Calculated properties

r2SCAN+U run on Ac2NbVO6 (R-3) finished: E_form = -3.25 eV atom⁻¹